Simulation summary

| Compound | Space group | System | Theory | Remark | Result |
|---|---|---|---|---|---|
| low-density a-InGaZnO4 (ρ = 5.53 g/cm³) | - | O atom (bonded to 1 Ga and 3 Zn; 3.04 Å from the defect) at interstitial H (charge +1; as a hydroxyl; nearest metals Zn at 2.4 Å, Zn at 2.5 Å, Zn at 2.7 Å, In at 3.1 Å and Ga at 3.4 Å) | LAK on r2SCAN geometries | such values missed their lab check; a learned potential made the glass; includes a lasting rearrangement of the glass | C_Q(¹⁷O) 1.61 MHz |
| unsupported 6-cation-layer ZrO2 (101) slab cleaved from the tetragonal P42/nmc phase | - | indexed on a 3.6 × 3.6 × 5.2 Å cell, bare, doped with 1 Ge for Zr per 45 Å² cell, dopants in the outermost cation layer | r2SCAN on r2SCAN+rVV10 geometries | the same calculation in r2SCAN+rVV10 missed its lab check | segregation energy from the film's middle (negative if favorable) 0.006 eV per Ge |
| symmetric tilt boundary on the (10-14) plane of hcp osmium, rotation axis [1-210] | - | - | PBEsol + Landauer transport | the same calculation in r2SCAN missed its lab check | AR 0.796 fΩ m²; electron reflection coefficient R (mean) 54.3 %; Landauer G/A 0.6817 ×10¹⁵ S/m² |
| CoI2 adsorbed on Al/Co-terminated CoAl(110) | - | - | detailed balance with unit sticking on rev-vdW-DF2 | this method missed its lab check on binding energies | log10 of the rate constant for desorption in s⁻¹ at 200 °C -24.9; log10 of the rate constant for desorption in s⁻¹ at 300 °C -17.5; log10 of the rate constant for desorption in s⁻¹ at 400 °C -12.3 |
| H2O2-mediated cleavage of the Sn–N bond in aqueous solution (O–O bond preserved, oxidised tin nitride surface modelled as a Sn(OH)3-NHSn(OH)3 cluster) | - | 3 additional explicit water molecules, 1 M etchant, pathway in which the metal first binds the incoming group | B3LYP-D4/C-PCM | this method missed its lab check; a lower path may exist; the metal has fewer neighbors than in many solids, so may react far more easily than its film; the metal may hold too few waters; ωB97M-V's barriers on metals are below measured ones; forms with a further bridge, which can be much lower, were left out | increase in Gibbs energy at 25 °C across the pair of points setting the barrier in ωB97M-V 102.4 kJ/mol |
| NH2NH(ads) → NH2(ads) + NH(ads) on Mo(321) | - | - | RPBE//rev-vdW-DF2 | - | reaction barrier measured from the adsorbed reactant 0.48 eV |
| Mn adatom on a free-standing h-BN monolayer with a 21.8° 5-7 grain boundary with N-N bonds | - | - | rev-vdW-DF2 on r2SCAN+rVV10 geometries | not checked against measurements | penetration barrier through the sheet from the most stable site 1.83 eV |
| amorphous In-Ga oxide (In:Ga = 1:5) | - | O atom (bonded to 3 Ga; 2.83 Å from the defect) at an O vacancy holding two H (charge +2; as one H on metal and a hydroxyl; the missing O was bonded to 3 Ga; nearest metals Ga at 2.0 Å, Ga at 2.2 Å, Ga at 2.6 Å, Ga at 3.2 Å and Ga at 3.4 Å) | r²SCAN | such values missed their lab check; a learned potential made the glass | C_Q(¹⁷O) 5.53 MHz; electric-field-gradient (EFG) asymmetry η 0.23 |
| gaseous BMe2(NCO) | - | name: (isocyanato)dimethylborane | binary-encounter-Bethe (BEB) theory on Hartree-Fock orbitals with an ωB97M-V threshold | not checked against measurements | electron collisional ionisation rate coefficient in a Maxwellian plasma with kT_e = 2 eV 1.3e-16 m³/s; electron collisional ionisation rate coefficient in a Maxwellian plasma with kT_e = 3 eV 1.3e-15 m³/s; electron collisional ionisation rate coefficient in a Maxwellian plasma with kT_e = 5 eV 1.1e-14 m³/s; electron collisional ionisation rate coefficient in a Maxwellian plasma with kT_e = 10 eV 6.5e-14 m³/s |
| fluorinated bixbyite Y2O3(111), with 3.1 F per nm² | - | reaction Y(CH3)* + F* + Al(CH3)3(g) → Y(CH3)2* + AlF(CH3)2(g) at a top Y atom (originally bonded to 3 O and 3 F), 1.94 nm² cell | rev-vdW-DF2//r2SCAN+rVV10 | not checked against measurements; a state may be metastable | ΔE_uptake of the ligand 0.90 eV |
| a shorted capacitor of polar (Pca21) Hf0.5Zr0.5O2 (001) between Mo(110) electrodes | - | 8 cation planes thick, ordered alloy, bcc Mo strained to fit the film, abrupt single-domain model, polarization counted from cubic fluorite, with Ti in place of all the outermost cations at its top interface, polarized away from the top interface | RPBE on r2SCAN+rVV10 geometries | not checked against measurements | out-of-plane E-field in the film (negative if depolarizing) 1.1 MV/cm |
| [Al(NMe2)3]2 adsorbed on α-cristobalite SiO2(101) with 4.9 single silanols per nm² | - | 0.61 intact molecules per nm² | rev-vdW-DF2//r2SCAN+rVV10 | the same calculation in r2SCAN+rVV10 missed its lab check | adsorption energy (negative if bound) -1.24 eV |
| PF3⁺ + Rh + 2e⁻ fragmentation channel of gas-phase Rh(PF3) under electron ionization | - | - | B2GP-PLYP-D3(BJ)//ωB97X-D3(BJ) | not checked against measurements; a ground state's spin is unsure; an atom's spin-orbit lowering may be too small | thermochemical onset at 0 K 13.64 eV |
| TaF5 + HI → TaF4I + HF (gas-phase protonolysis) | - | - | ωB97X-D3(BJ) | - | change in entropy from reactants to products at 298 K and 1 bar 4.5 J/(mol K); ΔZPE of reaction 6.2 kJ/mol |
| addition MoO2F2(g) + H2(g) → Mo(OH)2F2(g) | - | - | PW6B95-D3(BJ)//ωB97X-D3(BJ) | not checked against measurements | ΔH_rxn at 298 K 47.0 kJ/mol |
| GeSi3 | P-4m2 | C on Si's site, an ordered alloy, on the 1c site with 4 Si neighbours at a mean 2.36 Å | r²SCAN | may be far off, from a poor partition | QTAIM charge of the C atom with the defect in the 0 charge state -2.49 e |
| gas-phase dissociation ZnEt2(NCMe) → ZnEt(NCMe) + C2H5 | - | NCMe: acetonitrile | ωB97M-V//ωB97X-D3(BJ) | not checked against measurements | bond strength (BDE, 0 K) 2.93 eV |
| Hf(cyclo[CCHCHCHCH]) adsorbed on Si-terminated HfSi(210) (axes b < c < a) | - | - | RPBE//rev-vdW-DF2 | the same calculation in rev-vdW-DF2 missed its lab check | formation energy relative to Hf(s), CH4(g) and H2(g) 6.56 eV |
| pristine (100) surface of TiN | - | reaction Ru(dmbd)(CO)3 → Ru(dmbd)(CO)2* + CO* (Ru(dmbd)(CO)3 = tricarbonyl(2,3-dimethylbutadiene)ruthenium) at a full inhibitor layer of ethanol (bound by EtOH → C2H5O* + ½ H2; 6.7 per nm²), A = 1.78 nm² per cell | rev-vdW-DF2//r2SCAN+rVV10 | not checked against measurements; an unconfirmed saddle | E_TS relative to the separated reactants 1.80 eV; activation energy E_a referenced to the adsorbed state 2.17 eV; change in transition-state energy due to the inhibitor (inhibited − uninhibited, most favorable site on each) 2.36 eV |
| Ru | P63/mmc | coherent twin boundary on (10-12) | RPBE on r2SCAN geometries | not checked against measurements | planar fault energy 887 mJ/m² |
| Al2O3 on 4H-SiC(0001) | - | Al atom (bonded to 6 O at 1.81 to 2.14 Å; 1.9 Å into the amorphous Al2O3 from the interface at the Si face (0001) of 4H-SiC) in a stack | PBEsol ΔSCF on HSE06 geometries | atoms' shifts narrowly missed their lab check; one small model of the interface; the frozen core made Al's shifts 12% off in test molecules | Al 2p BE shift (reference: mean peak position inside the amorphous Al2O3 film) -0.88 eV; initial-state contribution to the Al 2p core-level shift relative to the mean line inside the amorphous Al2O3 -0.70 eV; total minus initial-state Al 2p core-level shift (both relative to the mean line inside the amorphous Al2O3) -0.18 eV |
| otherwise H-covered 4H-SiC(0001) with bilayer steps | - | reaction CH3* + H* → CH2* + H2(g) (elimination from an adsorbed fragment; the group's H leaves with the other site's H, and its C atom bonds to that site) at an atom of a step's edge and a top atom bonded to it (C-CH3 and Si-H), 2.62 nm² cell | RPBE//r2SCAN+rVV10 | not checked against measurements | activation energy E_a 3.37 eV; reverse activation barrier measured from the adsorbed final state 1.33 eV |
| Ru2Al3 | #139 | vacancies created by randomly removing Ru atoms, mean over directions with stationary atoms, defect-to-lattice-site ratio 6.0:100, or 15% of the ruthenium positions | LDA + Kubo-Greenwood on PBEsol geometries | not checked against measurements | residual electrical resistivity 114 μΩ·cm; specific residual resistivity of the defects ρ_0/c 19 μΩ cm per % of sites |
| Si-N bond scission by aqueous H3PO4 in Si(NH2)2F-NHSiH3 (a model cluster for Si3N4) | - | explicit solvation by 2 further H2O, 1 mol dm⁻³ etchant, by an associative mechanism | PBE0-D3(BJ)/SMD//B3LYP-D4 | this method missed its lab check; probably overstates the barrier, as another protonated group would leave first; ωB97M-V's Si-N barriers are far below those from measured etch rates | largest free energy barrier at 25 °C measured from the reactants or any preceding minimum 23.1 kJ/mol; per-bond log10 TST rate (rate in s⁻¹) for 1 M etchant at T = 25 °C 8.7 |
| GaN(0001), with OH on three in four of the top Ga atoms and H2O on the rest | - | reaction O-H* + MoO2Cl2 → O-MoO2Cl* + HCl (first ligand exchange), A = 1.05 nm² per surface cell | RPBE//r2SCAN+rVV10 | r2SCAN+rVV10 missed its lab check on barriers; a higher saddle may lie on the way; a lower path may exist; other bonds change too; the polar slab has an unscreened field | E_a (relative to the adsorbed state) 1.24 eV; E_TS relative to separated reactants 1.99 eV; reverse activation barrier measured from the adsorbed final state 1.36 eV; overall activation energy, largest rise from any state to a later one, with desorption included 1.99 eV |
| amorphous indium gallium zinc oxide with an atomic ratio of In:Ga:Zn = 1:4:1 | - | Zn atom (neighbours O at 1.91, 1.95, 1.95 and 1.99 Å; nearest metal Zn at 2.86 Å; 6.14 Å from the defect) at an O vacancy holding one H (charge 0; as H on metal; the missing O was bonded to 2 Ga; nearest metals Ga at 1.8 Å, Ga at 2.5 Å, Zn at 2.7 Å, Ga at 2.8 Å and Zn at 3.0 Å) | HSE06 on r2SCAN geometries | not checked against measurements; a learned potential made the glass; the isotropic part lacks core polarization; this form is never the stable one in HSE06 | A_iso(⁶⁷Zn) 9.4 MHz; principal ⁶⁷Zn hyperfine coupling constant of smallest magnitude 8.8 MHz; principal ⁶⁷Zn hyperfine coupling constant of intermediate magnitude 9.0 MHz; principal ⁶⁷Zn HFCC (largest in magnitude) 10.5 MHz |
| rhodium monosilicide | #62 | (111) face, outer planes as cut: Rh/Si2/Rh/Si at depths of 0.0/0.1/0.3/0.4 Å, axes: 5.6 × 3.1 × 6.4 Å | rev-vdW-DF2 | not checked against measurements | E_vac − E_F 4.99 eV |
| bare monoclinic HfO2(001) | - | ordered monolayer of the thiol C11H24S (R-SH → RS* + H*, R = undecyl, H* on a surface anion), 3.79 molecules per nm², 1 per cell | r2SCAN+rVV10 on rev-vdW-DF2 geometries | this kind of calculation missed its lab check; such changes were mostly too negative | work function shift relative to the uncoated surface, from the vacuum potential step in the absence of band bending -1.24 eV |
| boron monoarsenide | #216 | [110] tensile deformation with full transverse and shear relaxation | GGA-PBEsol | - | true tensile stress σ at ε = 15% 28.3 GPa; true tensile stress σ at ε = 17.5% 30.3 GPa; true tensile stress σ at ε = 20% 31.7 GPa; true tensile stress σ at ε = 22.5% 32.4 GPa; true tensile stress σ at ε = 25% 32.3 GPa; true tensile stress σ at ε = 27.5% 32.1 GPa |
| gaseous GaH3(OMe2) | - | name: (dimethyl ether)trihydridogallium | PBE0-D3(BJ)//ωB97X-D3(BJ) | not checked against measurements | first vertical ionization energy 9.81 eV; first adiabatic ionization energy 8.75 eV |
| an isolated pair of neutral Sn and Ba atoms | - | lowest electronic state found, positive if the Ba end is positive | scalar-relativistic r2SCAN | - | dipole moment at R = 2.4 Å 8.14 D; dipole moment at R = 2.6 Å 6.92 D; dipole moment at R = 2.8 Å 8.07 D |
| gas-phase reaction NbI5 → NbI4 + I | - | - | PBE0-D3(BJ) | - | d(Nb-I) to the leaving ligand in the reactant 2.694 Å; sum of Wiberg-Mayer bond orders to the leaving ligand 1.02; relaxed force constant of the breaking bond 126 N/m; QTAIM charge of the leaving ligand in the reactant -0.38 e; bond snapping energy (electronic, unrelaxed fragments) 228 kJ/mol |